{"formula": "PtPb₄", "sg": "P4/nbm, #125", "case": "(101) surface plane, 4.4 Å thick film", "xc": "PBEsol", "γ_surf [J/m2]": 0.5}
{"formula": "FeCoAs₂", "sg": "Pmn2₁, #31", "case": "(100) surface plane, 5.1 Å thick film", "xc": "PBEsol", "remark": "doubtful", "γ_surf [J/m2]": 1.9}
{"formula": "CdZn₂S₃", "sg": "I4̄m2, #119", "case": "(100) surface plane, 3.9 Å thick film", "xc": "PBE", "γ_surf [J/m2]": 0.3}
{"formula": "1T-NiTe₂", "case": "(101̄0) surface plane, 16.6 Å thick film", "xc": "SevenNet-l3i5 (machine-learned potential)", "γ_surf [J/m2]": 0.3}
{"formula": "Ag₂CdSn", "sg": "P2₁/m, #11", "case": "(010) surface plane, 9.6 Å thick film", "xc": "PBE", "γ_surf [J/m2]": 0.4}
{"formula": "θ-Al2O3", "sg": "C2/m", "case": "(100) surface, 5.8 Å film", "xc": "PBE", "γ_surf [J/m2]": 0.6, "lab value": "Al2O3 (phase not stated): mean surface energy = 0.905 J/m² (polycrystal)"}
{"formula": "MoN", "sg": "P6₃/mmc, #194", "case": "(112̄0) surface plane, 4.2 Å thick film", "xc": "LDA", "γ_surf [J/m2]": 2.9}
{"formula": "SrCo₂As₂", "sg": "I4/mmm, #139", "case": "(101) surface plane, 7.5 Å thick film", "xc": "PBE", "γ_surf [J/m2]": 0.8}